Simulation summary

| Formula | Symmetry | System | Theory | Remark | Ideal hydrostatic tensile strength (first peak of the true stress) [GPa] | Engineering mean linear strain at the peak stress [%] |
|---|---|---|---|---|---|---|
| niobium trialuminide | I4/mmm | D0₂₂ lattice under isotropic (hydrostatic) tension | RPBE | not checked against measurements | 20.5 | 16 |